compound & symmetry & system & method & result \\
\hline
orthorhombic Y₂In₃Al₃ & Pmmm, orthorhombic & - & r²SCAN & density of states within about 0.2 eV of the Fermi level 0.409 states/eV per atom \\
cubic V₆GaSb & Pm3̄, cubic & in the V₆SnSb lattice & HSE06 & density of states within about 0.2 eV of the Fermi level 0.899 states/eV per atom \\
orthorhombic Ca₂Pd₂CoNiP₄ & C222, orthorhombic & - & HSE06 & density of states within about 0.2 eV of the Fermi level 0.247 states/eV per atom; spin polarisation near the Fermi level 10.39 %; largest spin moment on one atom 2.018 μB \\
cubic In₄AsP₃ & Pm3̄m, cubic & +1% axial strain in the [110] direction & r²SCAN & density of states within about 0.2 eV of the Fermi level 0.566 states/eV per atom; energy relative to the unstrained cell 0.599 meV/atom; uniaxial stress, positive in tension 0.926 GPa \\
tetragonal YAuZn₂Ge & I4mm, tetragonal & - & r²SCAN & density of states within about 0.2 eV of the Fermi level 0.266 states/eV per atom; Drude plasma energy (mean over directions) 4.511 eV; Drude plasma energy (in the basal plane) 4.956 eV; Drude plasma energy (along c) 3.450 eV; resistivity times mean free path, ρλ (mean over directions) 18.52 10⁻¹⁶ Ω m²; resistivity times mean free path, ρλ (in the basal plane) 15.93 10⁻¹⁶ Ω m² \\
hexagonal VSi₂ & - & -1.2% axial strain in the [112̄0] direction & OFR2 & density of states within about 0.2 eV of the Fermi level 0.573 states/eV per atom; energy relative to the unstrained cell 2.370 meV/atom; uniaxial stress, positive in tension -4.676 GPa \\
cubic Cd₄LaY & F4̄3m, cubic & - & HSEsol & density of states within about 0.2 eV of the Fermi level 0.571 states/eV per atom \\
hexagonal Zr₄InAl & P6̄m2, hexagonal & - & r²SCAN & density of states within about 0.2 eV of the Fermi level 0.939 states/eV per atom; Drude plasma energy (mean over directions) 3.485 eV; Drude plasma energy (in the basal plane) 2.853 eV; Drude plasma energy (along c) 4.490 eV; resistivity times mean free path, ρλ (mean over directions) 13.56 10⁻¹⁶ Ω m²; resistivity times mean free path, ρλ (in the basal plane) 19.46 10⁻¹⁶ Ω m² \\